trigonal PtB(11-20) surface [#164], film thickness 9.2 Å
functional: HISS+SOC
WF: 5.2 eV

hexagonal Y3CuGa2Al3(10-10) surface [#189], film thickness 17.9 Å
functional: HSE06
WF: 3.2 eV

rhombohedral IrCo2Al4(0001) surface [#166], film thickness 6.5 Å
functional: rev-vdW-DF2
WF: 4.5 eV

hexagonal ordered ScTe0.5Se0.5(11-20) surface [#194], film thickness 9.7 Å
functional: GGA-PBEsol
WF: 3.3 eV

Sc2Zn2Sn, thin film exposing the (100) face, approximately 10 Å thick, indexed in the ordered unit cell, with Hf on the outermost Sc sites
functional: LDA
WF: 4.2 eV

trigonal VCo2NiSi5(11-20) surface [#156], film thickness 7.5 Å
functional: vdW-DF-C09
WF: 4.7 eV

LaScNi2Si2, thin film exposing the (11-20) face, roughly 8 angstroms thick, using the ordered phase's crystallographic axes
functional: mBEEF
WF: 3.9 eV

Nb2Co, thin film exposing the (101) face, thickness ≈ 10 Å
functional: r²SCAN
WF: 4.1 eV

monoclinic Ca2Zn3Al(010) surface [#8], film thickness 4.5 Å
functional: GGA-PBEsol
WF: 3.3 eV

RbCuCl3 [I4/mcm], (100) surface, 7.0 Å film
functional: r²SCAN
WF: 6.5 eV

hexagonal ZrAuIn(11-20) surface [#186], film thickness 11.4 Å
functional: r²SCAN
WF: 4.4 eV

RuS, neutral V_{Ru} defect in a sheet, supercell size: 36 atoms
functional: WC
remark: doubtful
WF: 4.7 eV

CuBi [Pmma], sheet, 2 layers
functional: r2SCAN+D3(BJ)
remark: doubtful
WF: 3.9 eV

tetragonal ZrNb3C2N2(110) surface [#123], film thickness 4.5 Å
functional: GGA-PBEsol
WF: 3.2 eV

Ca6AuSb2, thin film exposing the (10-10) face, approximately 14 Å thick, indexed in the ordered unit cell, with La on the outermost Ca sites
functional: GGA-PBEsol
WF: 2.7 eV

tetragonal CaZr4Zn5(110) surface [#123], film thickness 9.5 Å
functional: HSEsol
WF: 3.9 eV

tetragonal MgAuZn2(100) surface [#119], film thickness 12.2 Å
functional: AM05
WF: 3.7 eV

hexagonal Nb2CN(11-20) surface [#194], film thickness 7.8 Å
functional: GGA-PBEsol
WF: 3.7 eV

monoclinic Ag5BiTe6(010) surface [#12], film thickness 12.4 Å
functional: r²SCAN
WF: 4.9 eV

CaPdCuGa2 [I-4m2], (100) surface, 4.2 Å film
functional: LDA
WF: 4.0 eV

tetragonal ordered Ta1.5Nb0.5Mo(110) surface [#123], film thickness 4.5 Å
functional: vdW-DF-cx
WF: 4.2 eV

HfCoGe [Pnma], (001) surface, 7.1 Å film
functional: r²SCAN
WF: 3.8 eV

rhombohedral Ta3C2(11-20) surface [#166], film thickness 6.2 Å
functional: GGA-PBEsol
WF: 3.8 eV

orthorhombic Pd2Al(001) surface [#62], film thickness 15.6 Å
functional: HSE06
WF: 4.4 eV